substitutional nitrogen impurity (N_O) in amorphous In-Ga-Zn-O of composition In:Ga:Zn = 3:1:2, O site, first-shell In at 2.08, 2.16, 2.20 and 2.28 Å in the undefected cell / HSE06 hybrid DFT (remark: a learned potential made the glass; not checked against measurements, and a related check on crystals missed; a single hole may be bound too weakly; one site in one model) / effective correlation energy U: -0.01 eV
near-interfacial nitrogen vacancy in the Al2O3/Al0.25Ga0.75N(0001) system, in Al0.25Ga0.75N, 1.5 Å from interface 1 on its Ga face (0001) facing Al2O3, bonded to 1 Al and 3 Ga / r2SCAN meta-GGA (remark: one site in one model; the defect moves or rebonds away from this site; the same calculation in HSE06 missed its lab check) / effective correlation energy U (charge 0): -0.78 eV
interface-adjacent As vacancy in the Al2O3/In0.5Ga0.5As(001) heterostructure with a cation-terminated In0.5Ga0.5As surface, within the In0.5Ga0.5As layer, 1.9 Å from its lower (001) face (cation-terminated) adjoining Al2O3 at interface 2, first shell 2 Ga + 2 In / r2SCAN meta-GGA (remark: one site in one model; the defect moves or rebonds away from this site; includes a wider rearrangement of the stack; the same calculation in HSE06 missed its lab check) / effective correlation energy U (charge -2): -0.82 eV
N_O defect in a-In-Zn-O (In/Zn = 1/3), at an O site with original bond lengths of 1.95, 1.99 and 2.04 Å (Zn–O) and 2.08 Å (In–O) / r2SCAN meta-GGA (remark: a learned potential made the glass; not checked against measurements, and a related check on crystals missed; a single hole may be bound too weakly; one site in one model; may include the glass's own relaxation) / effective correlation energy U: 0.07 eV
O interstitial in 2:1:2 (In:Ga:Zn) amorphous In-Ga-Zn oxide, at a site where it rests at charge 0 as a peroxide ion, with O bonded to Zn at 1.99 Å, Zn at 2.05 Å, and O bonded to Ga at 2.10 Å, In at 2.24 Å, Zn at 2.25 Å / HSE06 hybrid DFT (remark: a learned potential made the glass; not checked against measurements, and a related check on crystals missed; a single hole may be bound too weakly; one site in one model) / effective correlation energy U: -1.04 eV
C_i near the SiO2/4H-SiC(11-20) interface, amorphous SiO2 side of interface 1, depth 0.9 Å, bound to 1 C and 2 Si in the +2 charge state, 1 C and 2 Si in the -2 state / HSE06 hybrid DFT (remark: one site in one model; includes a wider rearrangement of the stack; the defect moves or rebonds away from this site; not converged with the cell's size; this method missed its lab check) / effective correlation energy U (charge -1): 0.46 eV
nitrogen substituting for oxygen in amorphous InGaZnO4 with a low density of 4.75 g/cm³, O site with Zn–O = 2.06 Å and In–O = 2.07, 2.09 Å before defect formation / HSE06 hybrid DFT (remark: a learned potential made the glass; not checked against measurements, and a related check on crystals missed; a single hole may be bound too weakly; one site in one model) / effective correlation energy U: 0.40 eV
an O vacancy near the interface of amorphous Al2O3 on amorphous InGa3Zn2O8, 0.3 Å into the amorphous InGa3Zn2O8 from interface 1, at a site bonded to 1 Al + 1 Ga + 1 Zn / TASK (remark: one site in one model; includes a wider rearrangement of the stack; not converged with the cell's size; a lower structure may be missing; the same calculation in HSE06 missed its lab check) / effective correlation energy U (charge +1): -1.04 eV